HSE06@PBE run on ordered Zn₃Ga₀.₅Al₁.₅O₆ [Cm] finished: computed band gap = 3.30 eV
PBEsol run on Pb₃Sn₃S₅Se [Cm] finished: lattice constant a = 13.78 Å, lattice constant b = 4.142 Å, lattice constant c = 11.76 Å
HSE06@PBE run on ordered NaTa₀.₅Nb₀.₅O₃ [Fm3̄m] finished: computed band gap = 3.71 eV
r2SCAN run on MoRu₇ [Cmm2], point defect v_Mo[0], 32-atom simulation cell, Mo-rich chemical potentials (remark: doubtful: it includes the strain energy of another functional's geometry) finished: formation energy = 2.77 eV